First-principles data

According to hybrid DFT (HSE06), a F_{i}-H_{i} pair in cubic In2O3 (charge +1, spin 1/2, about C1 symmetry, nucleus: In with 6 O at 2.09 to 2.24 Å, 2.24 Å from the atom with the most spin) (remark: the defect's images may have set the spin's place) has a quadrupole coupling eQVzz/h of ¹¹⁵In of 204 MHz, a field-gradient asymmetry η of 0.84, a net spin on the atom (in its Voronoi cell) of -0.009 electrons, a net s spin on the atom (in its PAW sphere) of -0.011 electrons, a net p spin on the atom (in its PAW sphere) of -0.010 electrons and a net d spin on the atom (in its PAW sphere) of 0.007 electrons.